First-principles data

DFT (r2SCAN) predicts that Li3LaAs2 in P-3m1 (T/K = 300) has a median mean free path Λ of thermal energy carriers of 22 nm, a median phonon group velocity (heat-carrying modes) of 2.6 km s⁻¹ and a median relaxation time of heat-carrying phonons of 8.4 ps.
DFT (r2SCAN) predicts that AgInSnS4 in Imma (at 600 K) has a median mean free path Λ of thermal energy carriers of 23 nm, a median phonon group velocity (heat-carrying modes) of 2.1 km s⁻¹ and a median relaxation time of heat-carrying phonons of 7.8 ps.
DFT (r2SCAN) gives MgMoN2 in P63/mmc (at 300 K) a median mean free path Λ of thermal energy carriers of 84 nm, a median phonon group velocity (heat-carrying modes) of 5.0 km s⁻¹ and a median relaxation time of heat-carrying phonons of 17 ps.
DFT (r2SCAN) predicts that LuCuO2 in R-3m (at 300 K) has a median mean free path Λ of thermal energy carriers of 170 nm, a median phonon group velocity (heat-carrying modes) of 2.9 km s⁻¹ and a median relaxation time of heat-carrying phonons of 48 ps.
DFT (r2SCAN) predicts that CaTi2O5 in Pbam (T/K = 600) has a median mean free path Λ of thermal energy carriers of 4.6 nm, a median phonon group velocity (heat-carrying modes) of 3.7 km s⁻¹ and a median relaxation time of heat-carrying phonons of 1.3 ps.
DFT (r2SCAN) gives Be4Te3Se in P-4m2 (T/K = 600) a median mean free path Λ of thermal energy carriers of 50 nm, a median phonon group velocity (heat-carrying modes) of 2.2 km s⁻¹ and a median relaxation time of heat-carrying phonons of 23 ps.
DFT (r2SCAN) predicts that beryllium orthosilicate (Be2SiO4) in R-3 (T/K = 300) has a median mean free path Λ of thermal energy carriers of 170 nm, a median phonon group velocity (heat-carrying modes) of 5.6 km s⁻¹ and a median relaxation time of heat-carrying phonons of 31 ps.
r²SCAN+rVV10 predicts that W3MoTe2Se6 in P-6m2 (T/K = 600) has a median mean free path Λ of thermal energy carriers of 62 nm, a median phonon group velocity (heat-carrying modes) of 2.5 km s⁻¹ and a median relaxation time of heat-carrying phonons of 24 ps.
r²SCAN+U predicts that trirutile V2WO6 (T/K = 600) has a median mean free path Λ of thermal energy carriers of 13 nm, a median phonon group velocity (heat-carrying modes) of 3.5 km s⁻¹ and a median relaxation time of heat-carrying phonons of 3.3 ps.
DFT (r2SCAN) predicts that Ni3Sn4 in C2/m (at 300 K) has a median mean free path Λ of thermal energy carriers of 26 nm, a median phonon group velocity (heat-carrying modes) of 2.3 km s⁻¹ and a median relaxation time of heat-carrying phonons of 10 ps.
DFT (r2SCAN) gives LaAsP4 in P21/m (T/K = 300) a median mean free path Λ of thermal energy carriers of 53 nm, a median phonon group velocity (heat-carrying modes) of 2.5 km s⁻¹ and a median relaxation time of heat-carrying phonons of 17 ps.
r²SCAN+rVV10 gives CrMoSe2S2 in P-6m2 (T/K = 600) a median mean free path Λ of thermal energy carriers of 57 nm, a median phonon group velocity (heat-carrying modes) of 3.2 km s⁻¹ and a median relaxation time of heat-carrying phonons of 15 ps.